Simulation summary

| Compound | Symmetry | Case | Method | Result |
|---|---|---|---|---|
| monoclinic Ga₂Al₃P₄As | Cm, #8 | (010) surface, 5.8 Å thin film | HSE06@PBE | theoretical band gap 1.1 eV |
| tetragonal Fe₂Co₃ | I4/mmm, #139 | (001) surface, 21.3 Å thin film | PW91 | work function 3.7 eV |
| monoclinic CoCu | P2/m, #10 | - | PET-OMat-S (machine-learned potential) | formation energy 0.1 eV/atom |
| orthorhombic Si₅CGe₄ | Imm2, #44 | - | GGA-PBEsol | volume 19 Å³/atom |
| orthorhombic ordered Hf₀.₅Zr₀.₅N | Pmmn, #59 | - | GGA-PBEsol | density of states within about 0.2 eV of the Fermi level 0.264 states/eV per atom |
| tetragonal SnSi₂Ge₃ | I4̄m2, #119 | - | PBE0@PBE | theoretical smallest direct gap 1.376 eV |
| Ge3Si3N8 | P-6 | - | PET-OMat-S+D3(BJ) (machine-learned potential) | formation energy -0.7 eV/atom |
| monoclinic ordered Sn₁.₅Si₅.₅C | Cm, #8 | - | GGA-PBEsol | formation energy 0.3 eV/atom |